First-principles data

AgMnSe2 (P-3m1), (10-10)-oriented surface, 13.0 Å film by optB88-vdW => work function 5.38 eV
TaSi2C3 (I-4m2), (100)-oriented surface, 4.8 Å film by r2SCAN meta-GGA => work function 4.54 eV
Li2InSbSe4 (I-4m2), (100)-oriented surface, 13.9 Å film by DFT-LDA (remark: doubtful) => work function 5.00 eV
CuInSn2 (P4/mmm), (110)-oriented surface, 11.3 Å film by HSEsol => work function 4.19 eV
MoNi2Zn (P4/mmm), (110) surface, 7.4 Å film by DFT-LDA => work function 4.77 eV
MnP-type tungsten monophosphide, (110)-oriented surface, 7.0 Å film by HSE06 hybrid DFT => work function 4.68 eV
Zr2Ni2Sb (P4/mbm), (101)-oriented surface, 9.6 Å film by r2SCAN meta-GGA => work function 3.45 eV
Ca4Sn2N (I4_1/amd), (001)-oriented surface, 21.5 Å film by HSE06 hybrid DFT => work function 3.80 eV
TaWCN (P-6m2), (11-20)-oriented surface, 5.8 Å film by HSE06 hybrid DFT => work function 4.63 eV
UWC2 (Pnma), (001) surface, 11.0 Å film by DFT (PBEsol) => work function 4.86 eV
Zr3Ir2RhGa3 (P-62m), (10-10)-oriented surface, 12.4 Å film by r2SCAN meta-GGA => work function 4.14 eV
Ru2Co3, thin (100)-oriented layer, about 11 Å thick ({211} on the underlying cubic axes), with Fe for the outermost Ru by HSE06 hybrid DFT (remark: doubtful) => work function 4.48 eV
Mg4Pd2GaAl (P-6m2), (11-20)-oriented surface, 8.8 Å film by r2SCAN meta-GGA => work function 4.23 eV
Y8Zn2In (C2/m), (110)-oriented surface, 14.4 Å film by r2SCAN+rVV10 => work function 2.91 eV
dititanium trioxide, thin (11-20)-oriented layer, about 8 Å thick, with Se for the outermost O by r2SCAN meta-GGA => work function 4.71 eV
MgYHgTl (F-43m), (110)-oriented surface, 12.7 Å film by DFT (PBEsol) => work function 3.92 eV